## BiGaGeO5 (space group C2/c, monoclinic)
r²SCAN results
calculated band gap: 3.08 eV